Computed values

compound, symmetry, system, theory, E_vac − E_VBM [eV]
SrLaO2(O2), Cm, "(110) facet, outermost layer O, subsurface O and La, from the bulk band edges", r²SCAN, 5.88